Calculated properties

r2SCAN with HSE06 band edges gives $\mathrm{F_{i}}$ in orthorhombic KCaF$_3$ (Pnma) (in the growth that favours it most) a formation energy with Fermi level in mid gap of -0.64 eV.
r2SCAN gives CaCu3Sn4O12 (Im-3) an energy above hull of 34 meV/atom, a cohesive energy of 4.71 eV/atom, a density of 6.62 g/cm³ and a formation energy with spin-orbit coupling of -1.659 eV/atom.
HSE06 predicts that $\mathrm{In_{Sn}}$ in tetragonal Nb$_2$NiRuSn$_2$ (I-42d) has a transition level above valence band (0/-1) of 0.00 eV and a transition level below conduction band (0/-1) of 0.57 eV.
r2SCAN gives a random solid solution of Gd$_{0.75}$La$_{1.25}$O$_3$ (P-3m1) a volume of 15.6 Å³/atom.
r2SCAN with HSE06 band edges predicts that $\mathrm{Cu_{Sc}}$ in orthorhombic BaCuScS$_3$ (Cmcm) (remark: further charges may be stable) has an emission width at 300 K (electron capture at charge -1) of 0.38 eV.
r2SCAN with HSE06 band edges gives $\mathrm{Vac_{O}}$ in orthorhombic BaCl$_2$·H$_2$O (Pnma) (in the growth that favours it most) (remark: further charges may be stable) a formation energy with Fermi level at valence band top (charge +2) of -1.97 eV and a formation energy with Fermi level at valence band top (charge 0) of 1.70 eV.
r2SCAN with HSE06 band edges gives interstitial H in Li2Pt(IO3)6 (P3) (remark: further charges may be stable) a transition level above valence band (+1/0) of 2.31 eV and a transition level below conduction band (+1/0) of 1.23 eV.
r2SCAN predicts that a dilute Si dopant in hexagonal Laves phase TaCr$_2$ (remark: it replaces Cr; with a chemical potential of 0.0 eV for the replaced atom) has a heat of solution from its element of -2.07 eV.
r2SCAN with HSE06 band edges predicts that $\mathrm{H_{i}}$ in tetragonal Pr$_2$O$_2$Te (I4/mmm) (remark: 4f levels left out) has a transition level above valence band (+1/-1) of 0.98 eV and a transition level below conduction band (+1/-1) of 1.38 eV.
HSE06 gives C on As's site in chalcopyrite BeSiAs2 (I-42d) a transition level above valence band (0/-1) of 0.06 eV and a transition level below conduction band (0/-1) of 1.60 eV.
HSE06 gives the (001) surface of LaAgOS (P4/nmm) (ending in half a plane of Ag over S, from the bulk band edges) an electron affinity of 3.31 eV.
r2SCAN+rVV10 gives rhombohedral Cu$_2$TcCl$_6$ (R-3) a net moment of 0.00 μB/atom.
r2SCAN with HSE06 band edges predicts that $\mathrm{C_{N}}$ in tetragonal Li$_8$N$_2$Te (I4$_1$md) has a unpaired electrons (charge +1) of 2, a unpaired electrons (charge 0) of 1 and a unpaired electrons (charge -1) of 0.00.
HSE06 gives the rhombohedral NiCO$_3$(01-18) surface (R-3c) (O termination above NiCO, from the bulk band edges) an electron affinity of 2.71 eV.
HSE06 gives $\mathrm{F_{Se}}$ in trigonal MgZnSeS (P3m1) (remark: further charges may be stable) a transition level above valence band (+1/0) of 2.81 eV and a transition level below conduction band (+1/0) of 0.04 eV.
r2SCAN with HSE06 band edges gives Y vacancy in Y4Al2O9 (P21/c) (site 4e at 0.34 0.13 0.94) (remark: further charges may be stable) a transition level above valence band (+2/+1) of 1.11 eV, a transition level below conduction band (+2/+1) of 4.93 eV, a transition level above valence band (-2/-3) of 2.16 eV and a transition level below conduction band (-2/-3) of 3.87 eV.
r2SCAN with HSE06 band edges gives $\mathrm{F_{S}}$ in orthorhombic CuAlSeS (I2$_1$2$_1$2$_1$) a zero phonon line (hole capture at charge -1) of 1.75 eV, a relaxation energy (hole capture at charge -1) of 0.44 eV, a mean phonon energy (hole capture at charge -1) of 26 meV, a lower bound on the Huang Rhys factor (hole capture at charge -1) of 16.7, a classical barrier to nonradiative capture (hole capture at charge -1) of 0.99 eV and an emission peak if radiative (hole capture at charge -1) of 1.31 eV.
r2SCAN+rVV10 predicts that the triclinic C$_{14}$H$_{16}$N$_2$O$_8$Zn(010) surface (P-1) (half a layer of H termination above O, from the bulk band edges) has an ionization energy of 5.57 eV.
r2SCAN predicts that the (100) surface of BaZnPF (P4/nmm) (ending in BaZnPF over BaZnPF) has an outer atoms move out from slab middle (Ba) of -0.05 Å, an outer atoms move out from slab middle (Zn) of -0.38 Å, an outer atoms move out from slab middle (P) of -0.03 Å and an outer atoms move out from slab middle (F) of 0.21 Å.
r2SCAN with HSE06 band edges predicts that Al on Te's site in YAlTeO6 (P-31c) (in the growth that favours it most) (remark: further charges may be stable) has a formation energy with Fermi level at valence band top (charge 0) of 5.44 eV, a formation energy with Fermi level at valence band top (charge -1) of 7.43 eV, a formation energy with Fermi level at valence band top (charge -2) of 9.29 eV and a formation energy with Fermi level at valence band top (charge -3) of 12.22 eV.
r2SCAN with HSE06 band edges predicts that $\mathrm{Zn_{Sc}}$ in triclinic Sc$_2$S$_3$ (P-1) (site 2i at 0.33 0.33 0) (remark: further charges may be stable) has a transition level above valence band (+1/-1) of 0.24 eV and a transition level below conduction band (+1/-1) of 1.99 eV.
r2SCAN predicts that the tetragonal Sc$_2$MgPd$_4$Al(100) surface (P4/mmm) (ScPd$_2$Al termination above ScMgPd$_2$ and, on the other side, ScMgPd$_2$ termination above ScPd$_2$Al) has a mean surface energy of 1.31 J/m² and a mean tensile surface stress averaged over directions of 1.7 N/m.
r2SCAN+rVV10 gives a random alloy of Cu0.25Ag0.75InTe2 (I-42d) a volume of 32.5 Å³/atom.
r2SCAN with HSE06 band edges gives $\mathrm{Mn_{Bi}}$ in monoclinic Sr$_2$Bi$_2$O$_2$S$_3$ (C2/m) a unpaired electrons (charge +3) of 3.